DFT results

Formula & Symmetry & Case & Method & Remark & Result \\
\hline
ZrB₂(0001)/w-AlN(0001)/ZrB₂(0001) junction in short circuit with Zr termination of both electrodes & - & t = 8 cation planes, ZrB₂ (AlB₂ type) strained to film, abrupt, single-domain, planes numbered along +P & r²SCAN+rVV10 & not checked against measurements & Bader charge averaged over the cations in cation plane 1 2.39 e; Bader charge averaged over the cations in cation plane 2 2.40 e; Bader charge averaged over the cations in cation plane 3 2.40 e; Bader charge averaged over the cations in cation plane 4 2.40 e; Bader charge averaged over the cations in cation plane 5 2.40 e; Bader charge averaged over the cations in cation plane 6 2.40 e \\
one Au atom on a substrate-free 1H-WSe₂ single layer with an isolated Se vacancy in the upper atomic plane of Se & - & - & HSE06+rVV10 on r²SCAN+rVV10 geometries & the same calculation in r2SCAN+rVV10 missed its lab check & binding energy at the global-minimum site with respect to the free atom, positive if bound 3.17 eV; saddle-point energy for passing through, measured from the free-atom limit 2.73 eV; ΔE at the most stable site, relative to an adatom on the defect-free sheet -2.36 eV; energy relative to an adatom on the pristine sheet at the transition state for passing through 3.53 eV \\
SiCl3 adsorbed on Si-terminated C54-TiSi2(111) & - & - & RPBE//rev-vdW-DF2 & the same calculation in rev-vdW-DF2 missed its lab check & E_f [HCl(g)/SiH₄(g)/H₂(g) reference] -2.09 eV \\
bare TiN(100) & - & reaction SiMe2Cl2 → SiMe2Cl* + Cl* (SiMe2Cl2 = dichlorodimethylsilane), 1.16 nm² cell, gas at 10 Pa & transition-state theory on rev-vdW-DF2//r²SCAN+rVV10 & this method missed its lab check on sticking probabilities; a lower path may exist & Arrhenius activation energy referenced to the adsorbed state at 250 °C 0.20 eV; log10 of the forward rate constant from the adsorbed state (s⁻¹) at 250 °C 10.9; base-10 logarithm of the reverse rate coefficient in s⁻¹ at 250 °C 9.4; log10(forward TOF / s⁻¹) at 250 °C, without the back reaction 4.3 \\
the aqueous reaction H2O + SiH4 → SiH3(OH) + H2 & - & undissociated molecules at 1 mol/L in pure water, no explicit solvent & DLPNO-CCSD(T)/CBS//B3LYP-D4 plus ωB97M-V/SMD solvation & checked against only a few measurements & reaction free energy at 25 °C -54.7 kJ/mol \\
NiSi & Pnma, no. 62 & free-standing (010) slab, 1.84 nm thick,, 11 layers of atoms, upper face decorated with ordered nitrogen adatoms (3.5 nm⁻²), J ∥ [001], T = 300 K & r²SCAN & not checked against measurements & ballistic conductance divided by width (Gb/W) 7.93 G₀/nm; G_ballistic/A 0.334 ×10¹⁵ S/m²; area-normalized ballistic conductance relative to bulk 0.666; conductivity relative to bulk at the same constant relaxation time 0.417; ballistic conductance relative to the clean film along the same crystal direction 0.760 \\
reaction of adsorbed Al(CH₃)₃Cl with adsorbed MoO₂Cl to form adsorbed Al(CH₃)₂Cl and MoO₂(CH₃)Cl on Mo(321) & - & - & harmonic transition-state theory on rev-vdW-DF2 & this method missed its lab check on barriers; close to its periodic image, so may depend on the cell's size; the barrier may be far too high, as the path may not begin at the reactant's lowest pose; only an estimate, as no saddle converged & base-10 logarithm of the per-site forward rate constant in s⁻¹ at 200 °C and unit coverages 10.6; base-10 logarithm of the per-site forward rate constant in s⁻¹ at 300 °C and unit coverages 11.0; base-10 logarithm of the per-site forward rate constant in s⁻¹ at 400 °C and unit coverages 11.2; log10(k_rev/s⁻¹) at 300 °C, per site at unit coverages 4.5 \\
an N vacancy near the interface of SiO2 on Si3N4 & - & 1.1 Å into the amorphous Si3N4 from interface 2, at a site bonded to 3 Si & TASK & one site in one model; the defect moves or rebonds away from this site; the same calculation in HSE06 missed its lab check & Hubbard U of the defect level, U_eff, with q = 0 as the middle charge state 0.43 eV \\
amorphous In-Zn-O with In:Zn = 2:1 & - & In atom (bonded to 6 O; 3.16 Å from the defect) at interstitial H (charge -1; as H on metal; nearest metals Zn at 1.7 Å, In at 1.8 Å, Zn at 3.0 Å, In at 3.2 Å and In at 3.3 Å) & HSE06 on r²SCAN geometries & such values missed their lab check, which had only other elements; a learned potential made the glass; usually not the lowest form at this charge; the sign means little, as η is near 1 & ¹¹⁵In NQCC (C_Q) 183 MHz \\
wurtzite-structure ZnO with 75% of its cation sites occupied by Mg & - & no applied stress, one SQS realization with cell contents Mg₃₆Zn₁₂O₄₈ & r²SCAN+rVV10 & not checked against measurements & basal-plane static dielectric constant at fixed strain 5.92; static dielectric constant along c at fixed strain 7.21 \\
bixbyite In₂O₃ & Ia-3, no. 206 & Feᵢ, defect conc. 1E20/cm3, q = +2, 4 unpaired e⁻, excl. free-carrier scattering & PBEsol (partly with r²SCAN force constants) + T-matrix and Boltzmann transport & the same calculation in r2SCAN missed its lab check on dopants that give free carriers; the defect's scattering is probably a little low; leaves out scattering by the defect's spin or reorientation; may not be converged in the phonon mesh; rough, as an atom is too loosely held to be harmonic & κph at T = 200 K 10.3 W m-1 K-1; κph at T = 400 K 6.05 W m-1 K-1; κph at T = 600 K 4.52 W m-1 K-1 \\
C diffusion into the Si-terminated TaSi₂(10-12) surface & - & C coverage 1.0 atoms/nm², from the most stable surface site to the most stable subsurface site up to 2.15 Å deep & r²SCAN+rVV10 on rescaled rev-vdW-DF2 geometries & not checked against measurements & overall activation energy (no ZPE) 1.05 eV \\